DFT results

| compound | symmetry | functional | enthalpy of formation [eV per atom] | expt. |
|---|---|---|---|---|
| tetragonal double perovskite Sr₂CdWO₆ | - | HSE06 hybrid DFT | -2.40 | - |
| Ti6N | P-31m | r²SCAN+rVV10 | -0.62 | - |
| Ni3Sb | Pmmn | r2SCAN meta-GGA | -0.09 | formation enthalpy = -75.3 kJ/mol (δ) |
| BaPt2 | Fd-3m | r²SCAN+rVV10 | -0.87 | - |
| Lu₃Sc₂Te₇ | C2/m | r2SCAN meta-GGA | -1.44 | - |
| Sb₂₄BAs₇S₄₈ | Cm | r2SCAN meta-GGA | -0.25 | - |
| Cs₃OI | Pm3̄m | r²SCAN+rVV10 | -1.43 | - |
| MgGa₂GeN₄ | I4̄2m | HSE06 hybrid DFT | -0.57 | - |
| La₁₁YIn₈Ga₁₂O₄₈ | F222 | r²SCANh | -2.74 | - |
| TmCuS₂ | Pnma | r2SCAN meta-GGA | -1.61 | - |
| BaSbBr | P21/m | r²SCAN+rVV10 | -1.76 | - |
| Ag₁₆ScGa₇B₈Se₃₂ | I4̄ | HSE06 hybrid DFT | -0.40 | - |